First-principles data

Task: estimate the vdW-DF-cx result for PdAu₄Ag₃ [I4/mmm, no. 139] (remark: doubtful: it includes the strain energy of another functional's geometry).
Answer: ΔH_f -0.07 eV/atom